Calculated properties

reaction 1/2 [RuF5]2(g) + 5/2 HCHO(g) → Ru(s) + 5/2 CO(g) + 5 HF(g); RPBE//rev-vdW-DF2 (remark: this method missed its lab check, putting depositions too far uphill); electronic energy of reaction: -2.67 eV; ΔG$_{rxn}$ (200 °C, each gas at 1 bar): -5.81 eV; ΔG$_{rxn}$ (300 °C, each gas at 1 bar): -6.44 eV; ΔG$_{rxn}$ (400 °C, each gas at 1 bar): -7.06 eV
reaction IrCp(CO)2(g) + 1/6 (CH3)3CNH2(g) → Ir(s) + CpH(g) + 1/6 CH3CCH(g) + 1/6 HCN(g) + 2 CO(g); r²SCAN+rVV10//rev-vdW-DF2 (remark: this method missed its lab check, putting depositions too far uphill); electronic energy of reaction: 2.28 eV; ΔG$_{rxn}$ (200 °C, each gas at 1 bar): 0.57 eV; ΔG$_{rxn}$ (300 °C, each gas at 1 bar): 0.25 eV; ΔG$_{rxn}$ (400 °C, each gas at 1 bar): -0.06 eV
the reaction 1/3 Rh(s) + CH3CH2I(g) → 1/3 RhI3(s) + 3/4 C(s) + 5/4 CH4(g); rev-vdW-DF2 (remark: not checked against measurements); electronic energy of reaction: -1.23 eV; ΔG$_{rxn}$ (200 °C, each gas at 1 bar): -1.23 eV; ΔG$_{rxn}$ (300 °C, each gas at 1 bar): -1.22 eV; ΔG$_{rxn}$ (400 °C, each gas at 1 bar): -1.21 eV
reaction Co(CO)3(NO)(g) + 2/3 Si3H8(g) → CoSi2(s) + 3 CO(g) + 1/6 H2(g) + NH3(g) + H2O(g); RPBE//rev-vdW-DF2 (remark: this method missed its lab check, putting depositions too far uphill); electronic energy of reaction: -1.96 eV; ΔG$_{rxn}$ (200 °C, each gas at 1 bar): -3.78 eV; ΔG$_{rxn}$ (300 °C, each gas at 1 bar): -4.20 eV; ΔG$_{rxn}$ (400 °C, each gas at 1 bar): -4.61 eV
reaction ScCp2Cl(g) + 12 Al(CH3)2Cl(g) → Al3Sc(s) + 2 AlCp(g) + 6 Al(CH3)Cl2(g) + AlCl(g) + 18 CH3(g); rev-vdW-DF2 (remark: this method missed its lab check, putting depositions too far uphill); electronic energy of reaction: 37.61 eV; ΔG$_{rxn}$ (200 °C, each gas at 1 bar): 27.31 eV; ΔG$_{rxn}$ (300 °C, each gas at 1 bar): 25.52 eV; ΔG$_{rxn}$ (400 °C, each gas at 1 bar): 23.74 eV
reaction Co(iPr-amd)2(g) + 9 H2(g) → Co(s) + 4 HCN(g) + 12 CH4(g), iPr-amd: N,N'-diisopropylacetamidinate; RPBE//rev-vdW-DF2 (remark: this method missed its lab check, putting depositions too far uphill); electronic energy of reaction: -5.64 eV; ΔG$_{rxn}$ (200 °C, each gas at 1 bar): -10.39 eV; ΔG$_{rxn}$ (300 °C, each gas at 1 bar): -11.47 eV; ΔG$_{rxn}$ (400 °C, each gas at 1 bar): -12.50 eV
the reaction Co(iPr-amd)2(g) + Al(C2H5)3(g) → CoAl(s) + 2 CH3CN(g) + 8 C2H4(g) + 2 HCN(g) + 9/2 H2(g), iPr-amd: N,N'-diisopropylacetamidinate; rev-vdW-DF2 (remark: this method missed its lab check, putting depositions too far uphill); electronic energy of reaction: 11.19 eV; ΔG$_{rxn}$ (200 °C, each gas at 1 bar): -0.89 eV; ΔG$_{rxn}$ (300 °C, each gas at 1 bar): -3.03 eV; ΔG$_{rxn}$ (400 °C, each gas at 1 bar): -5.15 eV
reaction MoO2Cl2(g) + 8 SiHCl3(g) → MoSi2(s) + 3 SiCl4(g) + 2 SiCl3OH(g) + SiCl2(g) + 6 HCl(g); rev-vdW-DF2 (remark: this method missed its lab check, putting depositions too far uphill); electronic energy of reaction: 1.81 eV; ΔG$_{rxn}$ (200 °C, each gas at 1 bar): 0.25 eV; ΔG$_{rxn}$ (300 °C, each gas at 1 bar): -0.09 eV; ΔG$_{rxn}$ (400 °C, each gas at 1 bar): -0.42 eV
reaction Rh(Me-amd)(CO)2(g) + 9/4 O2(g) → Rh(s) + 2 CO2(g) + 2 HCN(g) + 2 CO(g) + 3 H2(g) + 1/2 H2O(g), Me-amd: N,N'-dimethylacetamidinate; rev-vdW-DF2 (remark: this method missed its lab check, putting depositions too far uphill); electronic energy of reaction: -4.18 eV; ΔG$_{rxn}$ (200 °C, each gas at 1 bar): -8.92 eV; ΔG$_{rxn}$ (300 °C, each gas at 1 bar): -9.74 eV; ΔG$_{rxn}$ (400 °C, each gas at 1 bar): -10.57 eV
reaction 2 Ni(tmeda)Cl2(g) + SiH4(g) → Ni2Si(s) + 2 tmeda(g) + 4 HCl(g), tmeda: tetramethylethylenediamine; optB88-vdW//rev-vdW-DF2 (remark: this method missed its lab check, putting depositions too far uphill); electronic energy of reaction: 0.08 eV; ΔG$_{rxn}$ (200 °C, each gas at 1 bar): -2.44 eV; ΔG$_{rxn}$ (300 °C, each gas at 1 bar): -2.91 eV; ΔG$_{rxn}$ (400 °C, each gas at 1 bar): -3.39 eV
the reaction Pt(CH3)2(cod)(g) + SiCl4(g) → PtSi(s) + 2 CH2CHCCH(g) + 2 CH3(g) + 4 HCl(g), cod: 1,5-cyclooctadiene; RPBE//rev-vdW-DF2 (remark: this method missed its lab check, putting depositions too far uphill); electronic energy of reaction: 9.19 eV; ΔG$_{rxn}$ (200 °C, each gas at 1 bar): 3.48 eV; ΔG$_{rxn}$ (300 °C, each gas at 1 bar): 2.46 eV; ΔG$_{rxn}$ (400 °C, each gas at 1 bar): 1.44 eV
reaction MoCl4(g) + Si2H6(g) → Mo(s) + 2 SiCl2(g) + 3 H2(g); optB88-vdW//rev-vdW-DF2 (remark: this method missed its lab check, putting depositions too far uphill); electronic energy of reaction: 0.17 eV; ΔG$_{rxn}$ (200 °C, each gas at 1 bar): -1.72 eV; ΔG$_{rxn}$ (300 °C, each gas at 1 bar): -2.07 eV; ΔG$_{rxn}$ (400 °C, each gas at 1 bar): -2.43 eV
reaction Ni(CH2CHCH2)Cp(g) + 2 SiH3CH3(g) → NiSi2(s) + 5 C2H2(g) + 6 H2(g); optB88-vdW//rev-vdW-DF2 (remark: this method missed its lab check, putting depositions too far uphill); electronic energy of reaction: 10.75 eV; ΔG$_{rxn}$ (200 °C, each gas at 1 bar): 4.62 eV; ΔG$_{rxn}$ (300 °C, each gas at 1 bar): 3.56 eV; ΔG$_{rxn}$ (400 °C, each gas at 1 bar): 2.47 eV
the reaction CH3CH2OH(g) → 1/2 CO2(g) + 3/2 CH4(g); r²SCAN+rVV10//rev-vdW-DF2 (remark: not checked against measurements); electronic energy of reaction: -0.68 eV; ΔG$_{rxn}$ (200 °C, each gas at 1 bar): -1.36 eV; ΔG$_{rxn}$ (300 °C, each gas at 1 bar): -1.48 eV; ΔG$_{rxn}$ (400 °C, each gas at 1 bar): -1.60 eV
reaction 3 Ir(C2H4)2Cp(g) + 5 SiH4(g) → Ir3Si5(s) + 3 CpH(g) + 6 C2H4(g) + 17/2 H2(g); r²SCAN+rVV10//rev-vdW-DF2 (remark: this method missed its lab check, putting depositions too far uphill); electronic energy of reaction: -5.99 eV; ΔG$_{rxn}$ (200 °C, each gas at 1 bar): -12.26 eV; ΔG$_{rxn}$ (300 °C, each gas at 1 bar): -13.48 eV; ΔG$_{rxn}$ (400 °C, each gas at 1 bar): -14.70 eV
reaction 2 Al(CH3CH(CH2)CH3)3(g) + IrCp(CO)2(g) → IrAl(s) + AlCp(g) + 6 CH3C(CH2)CH3(g) + 2 CO(g) + 3 H2(g); RPBE//rev-vdW-DF2 (remark: this method missed its lab check, putting depositions too far uphill); electronic energy of reaction: 2.88 eV; ΔG$_{rxn}$ (200 °C, each gas at 1 bar): -4.36 eV; ΔG$_{rxn}$ (300 °C, each gas at 1 bar): -5.66 eV; ΔG$_{rxn}$ (400 °C, each gas at 1 bar): -6.95 eV
reaction TiBr4(g) + 11/6 (CH3)2NNH2(g) → TiN(s) + 11/6 CH3NCH2(g) + 1/6 N2(g) + 4 HBr(g) + 1/2 NH3(g); rev-vdW-DF2 (remark: this method missed its lab check, putting depositions too far uphill); electronic energy of reaction: 1.67 eV; ΔG$_{rxn}$ (200 °C, each gas at 1 bar): -1.41 eV; ΔG$_{rxn}$ (300 °C, each gas at 1 bar): -1.92 eV; ΔG$_{rxn}$ (400 °C, each gas at 1 bar): -2.43 eV
reaction 6 Al(N(CH3)2)3(g) + TiCpCl3(g) → Al3Ti(s) + 3 AlCl(g) + 18 CH3NCH2(g) + 5/2 C2H2(g) + 9 H2(g); optB88-vdW//rev-vdW-DF2 (remark: this method missed its lab check, putting depositions too far uphill); electronic energy of reaction: 36.27 eV; ΔG$_{rxn}$ (200 °C, each gas at 1 bar): 14.16 eV; ΔG$_{rxn}$ (300 °C, each gas at 1 bar): 10.29 eV; ΔG$_{rxn}$ (400 °C, each gas at 1 bar): 6.40 eV
the reaction Ti(N(CH3)2)4(g) + Si2Cl6(g) + H2(g) → TiSi2(s) + 4 CH3NCH2(g) + 6 HCl(g); rev-vdW-DF2 (remark: this method missed its lab check, putting depositions too far uphill); electronic energy of reaction: 9.29 eV; ΔG$_{rxn}$ (200 °C, each gas at 1 bar): 3.78 eV; ΔG$_{rxn}$ (300 °C, each gas at 1 bar): 2.78 eV; ΔG$_{rxn}$ (400 °C, each gas at 1 bar): 1.78 eV
reaction PtCl2(CO)2(g) + H2(g) → Pt(s) + 2 CO(g) + 2 HCl(g); r²SCAN+rVV10//rev-vdW-DF2 (remark: this method missed its lab check, putting depositions too far uphill); electronic energy of reaction: 1.17 eV; ΔG$_{rxn}$ (200 °C, each gas at 1 bar): -0.27 eV; ΔG$_{rxn}$ (300 °C, each gas at 1 bar): -0.55 eV; ΔG$_{rxn}$ (400 °C, each gas at 1 bar): -0.82 eV
reaction TaF5(g) + 5/3 NH3(g) → TaN(s) + 1/3 N2(g) + 5 HF(g); r²SCAN+rVV10//rev-vdW-DF2 (remark: this method missed its lab check, putting depositions too far uphill); electronic energy of reaction: 4.43 eV; ΔG$_{rxn}$ (200 °C, each gas at 1 bar): 2.73 eV; ΔG$_{rxn}$ (300 °C, each gas at 1 bar): 2.42 eV; ΔG$_{rxn}$ (400 °C, each gas at 1 bar): 2.10 eV
the reaction Ni(PF3)4(g) + Al(CH3)3(g) → NiAl(s) + 4 PF3(g) + 3/2 C2H6(g); rev-vdW-DF2 (remark: this method missed its lab check, putting depositions too far uphill); electronic energy of reaction: -0.35 eV; ΔG$_{rxn}$ (200 °C, each gas at 1 bar): -2.69 eV; ΔG$_{rxn}$ (300 °C, each gas at 1 bar): -3.14 eV; ΔG$_{rxn}$ (400 °C, each gas at 1 bar): -3.58 eV
net deposition reaction Nb(CH$_{3}$O)$_{5}$ (g) + 2⁄3 Si$_{3}$H$_{8}$ (g) -> NbSi$_{2}$ (s) + 5 CO (g) + 61⁄6 H$_{2}$ (g); r²SCAN+rVV10//rev-vdW-DF2 (remark: this method missed its lab check, putting depositions too far uphill); electronic energy of reaction: 10.24 eV; ΔG$_{rxn}$ (200 °C, each gas at 1 bar): 0.26 eV; ΔG$_{rxn}$ (300 °C, each gas at 1 bar): -1.40 eV; ΔG$_{rxn}$ (400 °C, each gas at 1 bar): -3.08 eV
reaction Ta(CH3)3Cl2(g) + 5 SiH2I2(g) → TaSi2(s) + 5/2 SiI4(g) + 1/2 SiCl2(g) + 3 H2(g) + 3 CH4(g) + HCl(g); r²SCAN+rVV10//rev-vdW-DF2 (remark: this method missed its lab check, putting depositions too far uphill); electronic energy of reaction: -2.41 eV; ΔG$_{rxn}$ (200 °C, each gas at 1 bar): -3.87 eV; ΔG$_{rxn}$ (300 °C, each gas at 1 bar): -4.19 eV; ΔG$_{rxn}$ (400 °C, each gas at 1 bar): -4.51 eV